Calculations on the reaction O-SiHCl(OH)* + H2O → O-SiH(OH)2* + HCl (co-reactant's ligand exchange; following O-H* + SiHCl3 → O-SiHCl2* + HCl and then O-SiHCl2* + H2O → O-SiHCl(OH)* + HCl; the grafted Si is bonded to one O of the surface) on hydroxylated α-cristobalite SiO₂(101) (single silanols, 4.9 OH/nm²) (slab area 1.63 nm² per cell) with HSE06-D3(BJ)//r2SCAN+rVV10 yield a theoretical initial band gap Eg of the thin slab with its surface states of 7.73 eV, an E_HOMO − E_vac of the slab before the reaction step of -9.09 eV, a slab LUMO energy relative to vacuum before the reaction step of -1.36 eV, a theoretical energy gap of the reacted thin slab including surface states once any gaseous product has left of 7.41 eV, a vacuum-aligned highest occupied eigenvalue of the slab in the final state without any gas-phase product of -8.89 eV and an energy of the slab's lowest unoccupied state relative to the vacuum level after reaction and removal of any gas-phase product of -1.48 eV.